DFT results

r²SCAN predicts that calcite-type ScBO3 (R-3c) has a phonon-induced slope of Eg(T) at 300 K without thermal expansion of -0.61 meV/K, a band gap ZPR at fixed lattice parameters of -649 meV and a phonon-induced band gap shift at 300 K (fixed lattice, including zero-point motion) of -732 meV.

r²SCAN gives Ge2SeS (Pmc21) a phonon-induced slope of Eg(T) at 300 K without thermal expansion of -0.29 meV/K, a band gap ZPR at fixed lattice parameters of -64 meV and a phonon-induced band gap shift at 300 K (fixed lattice, including zero-point motion) of -121 meV.

r²SCAN predicts that SrZn2O3 (Immm) has a temperature coefficient of the band gap at 300 K of -0.42 meV/K, a zero-point renormalization of the band gap of -350 meV, a ΔEg at 300 K relative to the static-lattice gap of -404 meV, a band gap shift ΔEg at 300 K relative to 0 K of -54 meV and a directionally averaged high-frequency permittivity of 4.10.

r²SCAN gives Sr3YIrO6 (R-3c) a temperature coefficient of the band gap at 300 K of -1.03 meV/K, a zero-point renormalization of the band gap of -559 meV, a ΔEg at 300 K relative to the static-lattice gap of -716 meV, a band gap shift ΔEg at 300 K relative to 0 K of -157 meV and a directionally averaged high-frequency permittivity of 4.50.

r²SCAN gives CaO2 (Pna21) (remark: The zero-point shift is larger than 1.5 eV, far beyond any that we have tested, so it's doubtful) a temperature coefficient of the band gap at 300 K of -1.75 meV/K, a zero-point renormalization of the band gap of -1599 meV, a ΔEg at 300 K relative to the static-lattice gap of -1835 meV, a band gap shift ΔEg at 300 K relative to 0 K of -236 meV and a directionally averaged high-frequency permittivity of 3.20.

r²SCAN predicts that Mg3V2O8 (magnesium orthovanadate) (Cmce) has a dE_g/dT due to thermal expansion at 300 K of -0.07 meV/K, an implicit (lattice dilation) part of the zero-point bandgap correction of -22 meV and a ΔEg(300 K) from thermal expansion (incl. zero-point) of -34 meV.

r²SCAN gives PtS (P42/m) a dE_g/dT due to thermal expansion at 300 K of -0.03 meV/K, an implicit (lattice dilation) part of the zero-point bandgap correction of -6 meV and a ΔEg(300 K) from thermal expansion (incl. zero-point) of -12 meV.

r²SCAN predicts that Cu2ZnSiTe2S2 (C2) has a dE_g/dT due to thermal expansion at 300 K of -0.09 meV/K, an implicit (lattice dilation) part of the zero-point bandgap correction of -21 meV and a ΔEg(300 K) from thermal expansion (incl. zero-point) of -34 meV.